Calculated properties

| Compound | Space group | System | Theory | Remark | Softest optical mode frequency at q = 0 (negative if unstable) [cm⁻¹] |
|---|---|---|---|---|---|
| CBr₃F₃Ge | No. 12 | - | SevenNet-l3i5+D3(BJ) (machine-learned potential) | - | 10.57 |
| Ag5Pt2 | I4/mmm | - | DFT-PBEsol | - | 45.49 |
| MoRuSi | No. 62 | - | PET-OMat-S (machine-learned potential) | - | 114.3 |
| YIn₂AlAs₄ | No. 139 | - | PET-MAD-S 1.6 (machine-learned potential) | - | -149.7 |
| NaSnH | No. 11 | - | DFT-PBEsol | - | 82.00 |
| C₁₈H₁₆N₂O₄ | No. 2 | - | PET-OMat-S+D3(BJ) (machine-learned potential) | - | 55.04 |
| ordered Ta₀.₃₇₅Nb₀.₆₂₅N | No. 187 | P-6m2 order with 19% unlike pairs | MACE-MPA-0 (machine-learned potential) | - | 48.53 |
| Cd₃InTa₂Pd₁₈ | No. 107 | - | PET-OMAD-S (machine-learned potential) | - | 60.28 |
| ordered In₀.₈Ga₀.₂P₀.₈As₀.₂ | No. 119 | - | DFT-r2SCAN | - | 48.43 |
| VSnO₂ | No. 166 | - | DFT-PBEsol | - | 56.36 |
| TiTa₂Al₂ | No. 127 | - | DFT-PBEsol | - | 91.41 |
| C15 ZrCo₂ | - | +1.5% biaxial strain in the (001) plane | MACE-MPA-0 (machine-learned potential) | - | 100.9 |
| AuBiS | No. 1 | - | PET-OMat-S (machine-learned potential) | - | 23.10 |
| MnRhAu | No. 129 | - | MACE-MPA-0 (machine-learned potential) | - | 52.21 |
| MgYIr4 | F-43m | - | MACE-MPA-0 (machine-learned potential) | - | 51.76 |
| Mg₂Y₃ | No. 123 | - | MEAM (force field) | - | 45.73 |
| Zr2PtNi3Si4 | P-4m2 | - | PET-OMat-S (machine-learned potential) | - | 87.97 |
| Mg7Pb | P-6m2 | - | DFT-PBEsol | - | 68.86 |
| CsH3Cu2S2O10 | C2/m | - | SevenNet-0 (machine-learned potential) | - | -111.9 |
| Ca₂NbO₄ | No. 139 | - | DFT-PBEsol | - | -64.32 |
| C₃Br₃N₃ | No. 15 | - | HSE06+D3(BJ) | - | 13.86 |
| Cr₂Ga₂Se₅ | No. 164 | - | DFT (LDA) | - | 29.79 |
| Pb2HgTe2Cl2 | C2/m | - | SevenNet-l3i5 (machine-learned potential) | doubtful: it relaxed to a cell whose proportions differ from the given one's by over 8% | 16.79 |
| VSiC₂ | No. 156 | - | MACE-MPA-0 (machine-learned potential) | - | 79.73 |